Calculated properties

polar orthorhombic HfO2 in No. 29, complex of yttrium on the hafnium site and an interstitial hydrogen atom, charge -1, spin 1/2, about C1 symmetry, nucleus: O with 4 Hf at 2.12 to 2.25 Å and 1 H at 2.32 Å, 2.32 Å from the atom with the most spin / DFT-HSE06 (remark: this charge is never the stable one; the electron may be partly the host's own) / isotropic ¹⁷O HFCC: -19.2 MHz / ¹⁷O dipolar hyperfine coupling T (A∥ = a_iso + 2T): -7.22 MHz / ¹⁷O quadrupole coupling constant: -1.38 MHz / quadrupolar asymmetry parameter ηQ: 0.61 / spin density integrated over the atom's Voronoi cell: 0.043 electrons / Ns↑ − Ns↓ in the atom's PAW sphere: 0.002 electrons
α-Al2O3, complex of zirconium on the aluminum site and an interstitial hydrogen atom, charge -1, spin 1/2, about C1 symmetry, nucleus: O with 3 Al at 1.81 to 1.90 Å and 1 Zr at 2.11 Å, 2.11 Å from the atom with the most spin / PBEsol on HSE06 geometries / isotropic ¹⁷O HFCC: 4.07 MHz / ¹⁷O dipolar hyperfine coupling T (A∥ = a_iso + 2T): -5.58 MHz / ¹⁷O quadrupole coupling constant: 2.31 MHz / spin density integrated over the atom's Voronoi cell: 0.062 electrons